Crystal & Symmetry & Case & Functional & Remark & Result \\
\hline
Cu2Al3 & P-3m1 & free-standing 0.2 nm thick (11-20) film, 1 atomic layer, 300 K, current along [0001] & PBEsol on rescaled r2SCAN geometries & not checked against measurements & G_ball/W 3.72 G₀/nm; ballistic conductance per unit area 1.41 ×10¹⁵ S/m²; ballistic conductance per unit area relative to bulk 2.46; σ/σ_bulk (same constant τ) 2.14 \\
the reaction Cu(P(CH3)3)(acac)* → Cu(acac)* + P(CH3)3* on Al-terminated θ-CuAl2(001) precovered with 2.7 CH3CH(CH2)CH3 per nm² & - & 1.83 nm² cell, acac: acetylacetonate & RPBE//rev-vdW-DF2 & the surface itself rearranges; a bond is so stretched that an adsorbate may be little more than its pieces; the layer rearranges into a higher form than its reference, and a lower one may exist; an adsorbed state may be short-lived; it may split as it lands; the saddle has no imaginary mode on a rigid slab; the search may have missed a lower arrangement of the layer; further bonds break past the saddle & activation barrier relative to the adsorbed reactant 1.12 eV \\
oxidation by H2O2(aq) combined with F⁻ of the germanium-silicon bond in the GeH(SiH3)(OH)-SiH3 cluster used to model SiGe & - & 3 extra waters included explicitly, relative to the preassociated etchant at 1 M, multistep oxidation path & ωB97M-V/C-PCM//B3LYP-D4 & this method missed its lab check & relative Gibbs energy of the post-reaction complex (25 °C, separated reactants as zero) -429.1 kJ mol⁻¹ \\
bare rutile GeO2(110) & - & ordered monolayer of the thiol C18H38S (R-SH → RS* + H*, R = octadecyl, H* on a surface anion), 1-molecule cell, 2.8 molecules/nm² & r2SCAN+rVV10 on rev-vdW-DF2 geometries & this kind of calculation missed its lab check; sensitive to the slab's thickness; such changes were mostly too negative & Φ_coated − Φ_uncoated (step in E_vac at zero band bending) -1.76 eV \\
CdTe (F-43m) with N on 6.25% of the Te sites (9.0×10²⁰ cm⁻³) & - & periodic array of neutral dopants, at the undoped r2SCAN+rVV10 lattice, no spin-orbit coupling & LAK on r2SCAN geometries & not checked against measurements & Ω_cell × rms hole–dopant matrix element M_kk′ for k and k′ 0.68 Å⁻¹ apart at 0.19 eV from the band edge 31 eV Å³ \\
an extra Cu atom in amorphous NbN & - & relaxed from the largest voids, mean over sites & r2SCAN & this method missed its lab check; a learned potential made the glass; an estimate, as the glass settled further at some sites; the glass settled further at some sites; single hops understate the barrier to diffusion & saddle-point solution energy of the lowest-barrier hop vs. bulk Cu 2.86 eV \\
ordered Hf0.5Zr0.5O2 & Pc, #7 & La incorporated on the Hf sublattice, net spin moment: 2 μB for charge +1, 1 μB for charge 0 & HISS + one-dimensional multiphonon theory with HSE06 coupling & the same atoms are lower as another defect; the host also self-traps holes; from an extrapolated curve; near or past the s-wave limit, so it only shows fast capture; such values missed their lab check badly, and real capture can be far faster & direct nonradiative multiphonon hole capture cross section at room temperature, initial charge state 0 2.8e-14 cm² \\
WSi2 & I4/mmm & Ge on W's site, rich limits set by the pure elements or spontaneous vacancies, ignoring other compounds & RPBE on r2SCAN geometries & not checked against measurements; may not be converged with the cell's size & Ge impurity formation energy in the W-rich limit, referenced to bulk Ge 5.14 eV; Ge impurity formation energy in the Si-rich limit, referenced to bulk Ge 4.23 eV \\